Calculated properties

Calculations on Fe on Ta's site in Ta3N5 in Cmcm (on the 4c site with 6 N neighbours at a mean 2.08 Å) with r²SCAN yield an iron Bader net charge at a total defect charge of +4 of 1.56 e, an iron Bader net charge at a total defect charge of -2 of 1.67 e and an iron Bader net charge at a total defect charge of -3 of 1.42 e.

Calculations on interstitial Fe in cubic BAs in F-43m with r²SCAN yield an iron Bader net charge at a total defect charge of +1 of 0.55 e and an iron Bader net charge at a total defect charge of 0 of 0.38 e.

With r2SCAN+rVV10, we obtain for a top Fe atom (originally bonded to 5 Cl) carrying 1 CO on (10-14) FeCl2 surface (1.50 nm² cell) (remark: another spin state is close in energy) a Bader atomic charge of Fe of 1.34 e, a summed ligand Bader charge of -0.06 e, an outward displacement of the Fe atom of 0.33 Å, a d_min(Fe–surface) of 2.34 Å and a residual coordination number of the Fe atom to the surface of 5.

With r²SCAN, we obtain for a Fe substitutional on Ga in wurtzite GaN an iron Bader net charge at a total defect charge of +2 of 1.57 e, an iron Bader net charge at a total defect charge of +1 of 1.56 e, an iron Bader net charge at a total defect charge of 0 of 1.54 e and an iron Bader net charge at a total defect charge of -1 of 1.20 e.

With HSE, we obtain for an adatom of Fe on free-standing monolayer phosphorene (remark: the same atoms are lower as another defect; such sites, shapes and spins missed their lab check) a net atomic charge of Fe from Bader analysis, charge state 0 of 0.86 e, a total spin moment, charge state -1 of 3 μB, a Fe–P bond length to the nearest neighbor (q = -1) of 2.33 Å and a net atomic charge of Fe from Bader analysis, charge state -1 of 0.61 e.

With r²SCAN, we obtain for substitutional Fe in diamond (C) an iron Bader net charge at a total defect charge of +1 of 0.91 e, an iron Bader net charge at a total defect charge of 0 of 0.80 e and an iron Bader net charge at a total defect charge of -1 of 0.76 e.